Simulation summary

Q: What does GGA-PBE give for K₄Cl₂IBr in P2/m (3/3 superlattice)?
A: The conduction-band effective mass is 0.41 m_0.

Q: What does RPBE give for Cs₂V₂I₃Br₃ in P-6m2 (1/1 superlattice)?
A: The conduction-band effective mass is 2.08 m_0.

Task: estimate the GGA-PBEsol result for Ag2GaAlSe4 in I-4.
Answer: conduction-band effective mass 0.09 m_0

Q: What does GGA-PBEsol give for CsKSn2P2 in P3m1 (1 + 1 superlattice)?
A: The conduction-band effective mass is 0.13 m_0.